Calculated properties

With r2SCAN+rVV10 with HSE06 band edges, we obtain for a substitutional N impurity at the Te site (N<sub>Te</sub>) in skippenite (Bi<sub>2</sub>TeSe<sub>2</sub>) (R-3m) (in the growth that favours it most) a formation energy at the VBM for charge state +1 of 3.58 eV and a formation energy at the VBM for charge state -1 of 3.85 eV.
With r2SCAN, we obtain for the (0 1 0) facet of intermetallic Er<sub>4</sub>Pt<sub>9</sub>Al<sub>24</sub> (P-1) (terminated by Al over PtAl) an out-of-plane displacement of outer aluminum atoms (positive away from the slab centre) of -0.34 Å.
Calculations on a substitutional F impurity at the Te site (F<sub>Te</sub>) in Mg<sub>3</sub>Te<sub>2</sub>Se (Cc) (site 4a at 0.39 0.08 0.14) with r2SCAN+rVV10 with HSE06 band edges yield a PL FWHM (300 K, hole capture, initial charge 0) of 0.59 eV.
With r2SCAN, we obtain for the (10-10) facet of zirconium lead sulfide Zr<sub>5</sub>Pb<sub>3</sub>S (P6<sub>3</sub>/mcm) (terminated by Pb over Zr) an out-of-plane displacement of outer lead atoms (positive away from the slab centre) of 0.14 Å.